DFT results

YInF6 (space group P2_1/m)
functional: r²SCAN+rVV10, averaged at 300 K
⟨mh*⟩: 5.33 m0

lithium hexafluorobismuthate (space group R-3)
functional: r²SCAN+rVV10, averaged at 300 K
⟨mh*⟩: 8.89 m0